* bare W(110), ordered monolayer of the phosphonic acid C11H25O4P (R-PO(OH)2 → RPO3H* + ½ H2, R = 11-hydroxyundecyl), 4.04 molecules per nm², 2 per cell: rev-vdW-DF2 (remark: not checked against measurements) grafting energy per molecule from the vapour onto the ungrafted surface (favourable when negative) -3.62 eV, areal reaction energy ΔE/A (uncoated surface and gas as reference, ΔE < 0 favorable) -14.7 eV/nm², surface work function prior to functionalisation 5.12 eV
* sinoite (disilicon dinitride oxide), (O_N–H_i) defect complex, charge +1, spin 1/2, about C1 symmetry: DD-PBE0 on HSE06 geometries (remark: this charge is never the stable one) combined contribution of all hydrogen atoms to the net spin magnetisation 0.86 electrons, combined contribution of all nitrogen atoms to the net spin magnetisation 0.09 electrons, combined contribution of all oxygen atoms to the net spin magnetisation 0.06 electrons, combined contribution of all silicon atoms to the net spin magnetisation 0.00 electrons
* reactant-complex minimum on the gas-phase potential energy surface for MoOCl4 + Si(OH)(OSiH3)3 → Mo(OSi(OSiH3)3)(OH)Cl4, singlet; second reactant: a molecular model of a lone silanol; surface modeled: silica: r²SCAN-D4//ωB97X-D3(BJ) (remark: not checked against measurements) ΔH_298 with respect to the isolated reactants -62.5 kJ mol⁻¹
* (2×1) Ge(100) with one fluorine atom chemisorbed on each atom of the surface dimers, etch step (*Ge)GeF3 + HF(g) → *GeH + GeF4(g) (HF breaking the last Ge-Ge back bond; once the site has reacted with 2 F2), 1.28 nm² cell: rev-vdW-DF2//r²SCAN+rVV10 (remark: r2SCAN+rVV10 missed its lab check on barriers; a higher saddle may lie on the way; may include the relief of strain in an etched pit; the by-product is still bonded) E(TS) − E(adsorbed products) 1.05 eV
* tetragonal strontium titanate, (V_O–V_Sr) defect complex, charge +1, spin 1/2, on the O site with 4 Sr and 2 Ti at a mean 2.49 Å, about C1 symmetry, nucleus: O with 2 Ti at 1.95 to 1.98 Å and 2 Sr at 2.60 to 2.67 Å, 2.89 Å from the atom with the most spin, mean of 2 alike: r²SCAN on HSE06 geometries (remark: this charge is never the stable one; some of the distortion may be the host's own) quadrupolar coupling constant χ of oxygen-17 -1.19 MHz, net unpaired spin inside the atomic Voronoi polyhedron 0.033 electrons
* copper [Fm-3m], iridium diffusing by the vacancy mechanism, on Cu's site, paired with a vacancy of Cu: DFT (r2SCAN) Bader charge of Ir in the lowest-energy configuration -0.68 e, magnetic moment of Ir in the lowest-energy state 0.0 μB, relaxation volume Ω_rel of the lowest-energy state 0.3 Å³, shortest Ir–Cu interatomic distance in the most stable configuration 2.55 Å
* NH2-terminated AlN(0001) with NH3 replacing NH2 on one in four of the top Al atoms, C atom (bonded to 3 H and Al; one of 3 alike) of intact adsorbed AlMe3, coverage 1.00 per nm²: r²SCAN ΔSCF on r²SCAN+rVV10 geometries (remark: not checked against measurements; the slab has an unscreened polarization field) ΔEB(C 1s) relative to gaseous Me3Al (reference C bound to 3 H and Al) -2.44 eV, initial-state shift ΔE_init(C 1s) relative to C bonded to 3 H and Al in a free AlMe3 molecule -1.31 eV, final-state (screening) part of the C 1s shift (relative to C bonded to 3 H and Al in gaseous AlMe3) -1.13 eV
* single Co adatom on Mo(110) with Al in a quarter of its top layer: transition-state theory on r²SCAN+rVV10 (remark: not checked against measurements; functionals disagree on its spin; the added element's arrangement is assumed) adatom hop rate per path along the easy diffusion direction at 25 °C 100 s⁻¹, adatom hop rate per path along the easy diffusion direction at 100 °C 12000 s⁻¹, adatom hop rate per path along the easy diffusion direction at 250 °C 2.7e+06 s⁻¹, adatom hop rate per path along the easy diffusion direction at 400 °C 5.3e+07 s⁻¹
* Si22C22O33H66 model of organosilicate glass (SiCOH) with a methyl-to-silicon ratio of 1, reaction Si-O + HCl → Si-Cl + H-O of one molecule with one Si-O bond, at one 1.64 Å bond picked for a low transition state, with the attacked Si bonded to O at 1.62, O at 1.64, O at 1.65 and C at 1.84 Å, and the leaving O to 2 Si at an angle of 127° to the bond, with the molecule beside it, before it reacts: r²SCAN+rVV10 (remark: the glass is a bond-switching model) r(Si_attacked–O_leaving) 1.66 Å, r(Si_attacked–Cl_molecule) 3.78 Å, r(Cl_mol···H_transferred) 1.31 Å, distance between the leaving O and the transferred H 1.78 Å
* gas-phase dissociation Mo(cod)(CO)2⁺ → Mo(cod)(CO)⁺ + CO, cod: 1,5-cyclooctadiene: ωB97M-V//ωB97X-D3(BJ) (remark: not checked against measurements; far from the other functionals) dissociation energy D_0 1.30 eV
* Si–Si bond rupture in aqueous medium with F⁻ as the etching species (silicon represented by the cluster SiH(SiH3)(OH)–SiH3), 3 further explicit waters, etchant at 1 mol/L, associative path: LC-ωPBE-D3(BJ)/SMD//B3LYP-D4 (remark: this method missed its lab check; the change with temperature is unreliable; rough, as its top isn't a saddle) log10 k (Eyring, per bond, k in s⁻¹, 80 °C, 1 M etchant) -0.7
* m-hafnium oxide, point defect Mg_Hf, net spin 0 μB at charge 0 and 1 μB at charge -1: DD-r²SCAN (remark: one charge is never the lowest (negative U); such values missed their lab check) relaxation energy in charge state -1, from the equilibrium geometry of charge state 0 4.43 eV